DFT results

[r2SCAN] titanium disilicide (No. 180), C40 structure, in shear on (11-21) along [-12-1-3], other stresses relaxed: min. optical phonon freq. (Γ point, 24.5% shear strain, imaginary if < 0) = 2.65 THz
[r2SCAN] amorphous InGaZnO4 of low density (4.75 g/cm³), Ga atom (neighbours O at 1.83, 1.83 and 1.85 Å; H at 1.62 Å; nearest metal Ga at 2.97 Å; 1.62 Å from the defect) at an O vacancy holding two H (charge 0; as two H on metals; the missing O was bonded to 1 In and 3 Zn; nearest metals Zn at 1.8 Å, In at 1.9 Å, Zn at 2.0 Å, Zn at 3.2 Å and Zn at 3.2 Å) (remark: such values missed their lab check; a learned potential made the glass; includes a lasting rearrangement of the glass; the sign means little, as η is near 1): ⁷¹Ga quadrupolar coupling constant C_Q = 5.2 MHz, quadrupolar asymmetry = 0.99
[r²SCAN ΔSCF on r²SCAN+rVV10 geometries] (2×2) phase of fcc-site O on Ir(111) at 1/4 ML coverage, surface Ir atom (bonded to O and 9 Ir, and to Cl of the adsorbate; 1.0 Å below the adsorbate-free surface's top heavy atom) beside reacted MoCl5 (split into Cl4Mo (on Ir and O) and Cl (on Ir)), coverage 0.98 per nm² (remark: its lab check passed, but had no case like this; other products may be lower): Ir 4f7/2 core-level binding energy relative to E_F (calibrated against one experimental peak) = 60.91 eV, XPS chemical shift of Ir 4f7/2 from the substrate component = 0.11 eV, initial-state contribution to the substrate-referenced iridium 4f7/2 binding-energy shift = 0.03 eV, final-state (screening) contribution to the Ir 4f7/2 binding energy shift from the substrate line = 0.08 eV
[PBEsol] in-plane diffusion of B in the Σ3 (112)/[1-10] symmetric tilt GB of BCC W (remark: the same calculation in r2SCAN missed its lab check): energy of B in the substitutional position above its ground-state configuration there = 1.43 eV
[r²SCAN+rVV10] Si0.5Ge0.5(100) (2×1) reconstruction with one Cl on each atom of the dimers, etch step Cl(g) → Cl (on its neighbour Si), with the surface's Ge-Si parted (the first reaction of Cl• near the Ge-Si dimer bond of (*Si)2(*SiCl)GeCl), near the site: one Si atom starts bonded to Cl at 2.04, Ge at 2.38, Ge at 2.39, Ge at 2.46 Å, 1.22 nm² cell (remark: this method missed its lab check on barriers; another bond may react more easily; no saddle was found; one random arrangement of the alloy; semilocal DFT tends to lower or remove radicals' barriers; the barrier from the intact adsorbed state is unknown): reaction barrier with respect to the path's starting point = 0.00 eV
[harmonic transition-state theory on RPBE//rev-vdW-DF2] elementary step RhCl(PF3)2* + * → Rh(PF3)2* + Cl* on Rh(100) (remark: it probably has a faster way to split): log10 of the reactive sticking probability at 300 °C = 0.0
[HSE06-D3(BJ)//r²SCAN+rVV10] non-crystalline HfF4, reaction Hf(C2H5)3* + F* + Zn(C2H5)2(g) → Hf(C2H5)4* + ZnF(C2H5)(g) at a top Hf atom (originally bonded to 6 F), 1.39 nm² cell (remark: not checked against measurements; one site of one small amorphous model): ΔE_rxn for the ligand-uptake step = 2.29 eV
[ωB97M-V//ωB97X-D3(BJ)] the gas-phase protolysis SiH(N(CH3)2)3 + HCOOH → SiH(N(CH3)2)2(OCHO) + HN(CH3)2: Eckart transmission coefficient for the highest-energy transition state at 100 °C = 1, Eckart transmission coefficient for the highest-energy transition state at 200 °C = 1, Eckart transmission coefficient for the highest-energy transition state at 300 °C = 1, Eckart transmission coefficient for the highest-energy transition state at 400 °C = 1
[r²SCAN ΔSCF on r²SCAN+rVV10 geometries] clean (100)-oriented TiN surface, Zr atom (in C9H24N3Zr; bonded to 3 N, and to N of the surface) of the adsorbed product of the step Zr(NEtMe)4 → Zr(NEtMe)3* + NEtMe*, coverage 0.86 per nm² (remark: its lab check passed, but had no case like this; its calibration, in a metal, may not carry over; the product may have lower forms; less sure for a transition metal in a compound): Zr 3d5/2 core-level binding energy relative to E_F (calibrated against one experimental peak) = 180.15 eV
[LAK on r²SCAN geometries] amorphous In-Ga-Zn oxide (In:Ga:Zn = 2:1:2), Zn atom (bonded to 3 O and 1 H; to 4 O without the defect; 1.67 Å from the defect) at an O vacancy holding one H (charge +1; as H on metal; the missing O was bonded to 1 Ga and 3 Zn; nearest metals Zn at 2.0 Å, Zn at 2.2 Å, Ga at 2.3 Å, Zn at 2.7 Å and Zn at 3.3 Å) (remark: such values missed their lab check; a learned potential made the glass): zinc-67 quadrupolar coupling C_Q = -16.5 MHz
[PBEsol] Fe on 1L 1T-ZrS2 (one adsorbed atom) (remark: the same calculation in r2SCAN+rVV10 missed its lab check on metal adatoms): adsorption energy referenced to the isolated gas-phase atom (negative if bound) = -5.012 eV
[HSE06] gallium monophosphide, Ga-site Zr (ZrGa), in its lowest form at each charge (remark: not checked against measurements): relaxation volume (charge state -1, electron reservoir at the VBM) = 12.3 Å^3, ΔV_rel (q = -1, E_F = E_C) = 15.5 Å^3, slope of defect formation energy vs. (001) biaxial tensile strain, charge state -1, Fermi level at VBM = -77 meV/%, formation energy strain slope, uniaxial tension ∥ [110], q = -1, E_F − E_VBM = 0 = -38 meV/%
[HSE06] interstitial O near the a-SiO2/a-InGaZnO4 interface, 1.8 Å into the amorphous InGaZnO4 from interface 1, bonded to 1 In + 1 Si + 1 Zn at charge +2, bonded to 1 In + 1 Si + 1 Zn at charge -2 (remark: one site in one model; the defect moves or rebonds away from this site): net magnetic moment (spin only) in charge state 0 = 0.00 μB, nearest-neighbor distance of the O atom, to Si, charge state 0 = 1.614 Å, atomic charge of O in the intrinsic atomic orbital basis, charge state 0 = -1.00 e
[HSE06-D3(BJ)//r²SCAN+rVV10] H-terminated 4H-SiC(000-1) (one H per surface C atom), etch step H(g) → H (on the site's own C), with the surface's Si-C (the named bond) parted, which frees CH4 (the first reaction of H• near the C-Si back bond of (*Si)CH3; once the site has reacted with 2 H2), 0.98 nm² cell (remark: on the hexagonally stacked one of this polytype's two terraces): calculated electronic band gap of the thin slab prior to the step, with surface states included = 3.47 eV, slab HOMO energy vs. vacuum before the reaction step = -4.69 eV, slab LUMO energy vs. vacuum before the reaction step = -1.22 eV, calculated HOMO–LUMO gap of the thin slab at the transition state, including surface states = 2.11 eV, calculated gap between the highest occupied and lowest unoccupied levels of the thin slab with adsorbed products, including surface states = 1.39 eV
[harmonic transition-state theory on RPBE//rev-vdW-DF2] the reaction AlH(CH3)2* → AlH(CH3)* + CH3* on Al-terminated γ-TiAl(110) precovered with 17.5 Al per nm², 1.37 nm² cell (remark: an adsorbed state may be short-lived; the barrier may be far too high, as the top wasn't joined to the reactant; no saddle, as the path falls straight to the products): log10 k_fwd (s⁻¹) at 200 °C = 6.7, log10 k_fwd (s⁻¹) at 300 °C = 7.7, log10 k_fwd (s⁻¹) at 400 °C = 8.4
[HSE06 on r²SCAN geometries] amorphous In-Ga-Zn oxide (In:Ga:Zn = 1:1:4), Zn atom (bonded to 4 O; 3.58 Å from the defect) at interstitial H (charge -1; as a hydroxyl; nearest metals Zn at 2.5 Å, Zn at 2.7 Å, Zn at 2.8 Å, Zn at 2.8 Å and Ga at 3.0 Å) (remark: such values missed their lab check; a learned potential made the glass; metals trap two of the electrons, and in HSE06 such forms are almost never as stable as charge +1): zinc-67 quadrupolar coupling C_Q = 23.7 MHz
[HSE06] cuprite red copper oxide, Cu-site vacancy (VCu), net spin 1 μB at charge 0 and 0 μB at charge -1, in a metastable form at charge 0: configuration-coordinate difference ΔQ between the q = 0 and q = -1 equilibrium geometries = 1.66 amu^½ Å, largest shift in atomic position between the relaxed 0 and -1 charge states = 0.11 Å
[transition-state theory on HSE06-D3(BJ)//r²SCAN+rVV10 with a ωB97M-V cluster correction] α-cristobalite SiO2(101) with 4.9 single silanols per nm², reaction O-H* + BCl3 + NMe3 → O-BCl2* + NMe3·HCl (first ligand exchange), 1.63 nm² cell (remark: r2SCAN+rVV10 missed its lab check on barriers; a higher saddle may lie on the way; other bonds change too): log10(k_f/s⁻¹) at 100 °C starting from the adsorbed pre-reaction complex = 2.8, log10(k_f/s⁻¹) at 200 °C starting from the adsorbed pre-reaction complex = 5.3, log10(k_f/s⁻¹) at 300 °C starting from the adsorbed pre-reaction complex = 6.9, log10(k_f/s⁻¹) at 400 °C starting from the adsorbed pre-reaction complex = 8.0
[r²SCAN+rVV10] monoclinic HfO2 (P21/c) alloyed with Y and W at 6.25% and 3.12% of the metal sites, respectively, stress-free, one quasi-random Hf29Y2WO64 cell: ρ = 9.871 g/cc, effective IR-active phonon frequency = 339 cm⁻¹
[ωB97M-V/SMD//B3LYP-D4 with no outer waters and a literature proton hydration energy] the aqueous equilibrium [Bi(C5H7O2)(H2O)6]²⁺ ⇌ [Bi(C5H7O2)(OH)(H2O)2]⁺ + 3 H2O + H⁺, ligand, in any protonation state: acetylacetonate (remark: this method missed its lab check; the method's mean absolute error on like measurements is 4.1 log units): pKa (25 °C) = -3.0, ΔG°_rxn(25 °C) = -17.0 kJ/mol
[HSE06 on r²SCAN geometries] amorphous Ga2O3 (a-Ga2O3), O atom (bonded to 3 Ga; 2.58 Å from the defect) at an O vacancy (charge +2; the missing O was bonded to 3 Ga; nearest metals Ga at 2.2 Å, Ga at 2.5 Å, Ga at 2.5 Å, Ga at 3.0 Å and Ga at 3.6 Å) (remark: such values missed their lab check; a learned potential made the glass): ¹⁷O quadrupole coupling C_Q (eQV_zz/h) = 6.02 MHz
[r2SCAN] SnO2 (P42/mnm) with P on 2.08% of the Sn sites (5.7×10²⁰ cm⁻³), periodic array of neutral dopants, at the undoped r2SCAN lattice, no spin-orbit coupling (remark: not checked against measurements): band velocity at E_F normalised to the undoped value after correction for band folding by the dopant array = 1.01, Bloch spectral weight of the unfolded band at the Fermi level E_F = 97 %, site-projected band weight on P (Fermi surface) = 1.5 %, pre-doping band weight on the replaced atom at E_F = 1.1 %
[harmonic transition-state theory on rev-vdW-DF2] reaction Ru(CH3)Cp(CO)2* + O* → Ru(CH3)Cp(CO)* + CO2* on Ru(0001) precovered with 10.1 O per nm², 1.59 nm² cell (remark: this method missed its lab check on clean surfaces' barriers; the barrier may be too high, as the path starts above the reactants' lowest state; the barrier may be too low, as DFT didn't follow the whole path; DFT didn't follow the whole path; may be too fast, as any rise to the separated fragments isn't counted): log10 k_fwd (s⁻¹ per site, unit coverages) at 200 °C = -4.7, log10 k_fwd (s⁻¹ per site, unit coverages) at 300 °C = -1.4, log10 k_fwd (s⁻¹ per site, unit coverages) at 400 °C = 1.0
[DD-PBE0 on HSE06 geometries] ordered Hf0.5Zr0.5O2 (No. 7), Ga–F defect pair (GaHf–FO), polar orthorhombic phase, Hf and Zr in alternate (001) planes, charge -1, spin 1/2, on the O site with 2 Hf and 1 Zr at a mean 2.11 Å, about C1 symmetry, nucleus: Ga with 3 O at 1.97 to 2.00 Å, part of the defect and with the most spin (remark: this charge is never the stable one; the isotropic part lacks core polarization): isotropic hyperfine parameter a(⁶⁹Ga) = 7447 MHz, b(⁶⁹Ga) (axial hf term, A∥ = a + 2b) = 43.8 MHz
[rev-vdW-DF2//r²SCAN+rVV10] OH/H-terminated Si(100)-(2×1) (one of each per dimer, all OH on the same side of the dimer row), reaction O-H* + Si2Cl6 → O-Si(SiCl3)Cl2* + HCl (first ligand exchange; SiCl3 = trichlorosilyl), 1.18 nm² cell (remark: r2SCAN+rVV10 missed its lab check on barriers; a higher saddle may lie on the way; a lower path may exist): energy barrier relative to the adsorbed reactants = 0.46 eV, transition state energy E_TS referenced to the non-interacting reactants = -0.17 eV, back-reaction barrier from the surface-bound products = 0.60 eV, overall E_a (max. rise from any state to a later state, incl. desorption) = 0.46 eV
[r²SCAN+rVV10] hydroxylated wurtzite ZnO(0001) with a bridging OH density of 5.6 × 10¹⁴ cm⁻², surface O atom (bonded to H and Zn; accepting an H bond from O; 0.7 Å above the adsorbate-free surface's top heavy atom) beside reacted H2O2 (split into HO2 (on Zn) and H (on O)), coverage 0.92 per nm² (remark: the slab has an unscreened polarization field; other products may be lower): O-H bond distance = 0.96 Å, O-Zn bond distance = 1.93 Å, H-bond distance as acceptor, measured to the H on the donor O = 1.43 Å
[r²SCAN on HSE06 geometries] ferroelectric orthorhombic hafnium(IV) oxide, H–Mg defect pair (H_{i}–Mg_{Hf}), charge 0, spin 1/2, about C1 symmetry, nucleus: Hf with 7 O at 2.02 to 2.27 Å, 2.27 Å from the atom with the most spin (remark: this charge is never the stable one; the electron may be partly the host's own): net unpaired spin inside the atomic Voronoi polyhedron = -0.011 electrons
[HSE06] rutile tin(IV) oxide, Sn-site Co (CoSn), charge +1, spin 1, about C2v symmetry, nucleus: O with 1 Co at 1.99 Å and 2 Sn at 2.28 Å, 1.99 Å from the atom with the most spin (remark: the ground state is unsure): ¹⁷O isotropic hyperfine coupling constant = -28.6 MHz, uniaxial hyperfine constant b of the oxygen-17 nucleus (A∥ = a + 2b) = -64.1 MHz, ¹⁷O quadrupole coupling constant = -11.7 MHz, η_EFG = 0.44, net unpaired spin inside the atomic Voronoi polyhedron = 0.863 electrons, integrated s spin density inside the atomic PAW sphere = 0.013 electrons
[r²SCAN with HSE06 band edges] silicon carbodiimide nitride (No. 41), Si-site Na (NaSi): most positive stable charge state = 3 e, lower limit of the stable charge states = -3 e
[optB88-vdW//rev-vdW-DF2] reaction Hf(N(CH3)2)2(NH3)(Cp)* → Hf(N(CH3)2)2(NH2)(Cp)* + H* on Hf/N-terminated HfN(100) (remark: this method puts whole depositions too far uphill): ΔE_r (each adsorbed species calculated separately) = -1.72 eV
[HSE06-D3(BJ)//r²SCAN+rVV10] (01-12) surface of α-AlF3 at its hexacoordinate site, reaction Al(tfac)3* → Al vacancy + Al(tfac)3(g) (tfac = trifluoroacetylacetonate) at a top Al atom (originally bonded to 6 F), 1.92 nm² cell (remark: not checked against measurements; a state may be metastable): etch product desorption energy = 3.32 eV
[ωB97X-D3(BJ)] gaseous NbCl4(NHtBu)⁻, doublet, anion of: (tert-butylamido)tetrachloroniobium: maximum Hirshfeld spin population on a single Cl atom = 0.06, Hirshfeld spin population of the NHtBu ligand = 0.05